DFT results

missing O atom with F added, near the boundary of amorphous ZrO2 on amorphous Al2O3, 0.1 Å into the a-Al2O3 from interface 1 by HISS (remark: one site in one model; the glass itself may hold the carrier; involves a charge at which the stack's own anions bond to each other; the same calculation in HSE06 missed its lab check) => +3/+2 trap level above the valence band edge of amorphous ZrO2 0.64 eV
oxygen interstitial close to the amorphous ZrO2/amorphous SiO2 interface, site in a-ZrO2 at 0.8 Å from interface no. 1, bound to 2 O in the +2 state and to 3 Zr in the -2 state by TASK (remark: one site in one model; a metastable level in HSE06; the defect moves or rebonds away from this site; not converged with the cell's size; its depth differs with its charge; the same calculation in HSE06 missed its lab check) => 0/-1 trap level above the valence band edge of amorphous ZrO2 1.66 eV, -1/-2 trap level above the valence band edge of amorphous ZrO2 0.48 eV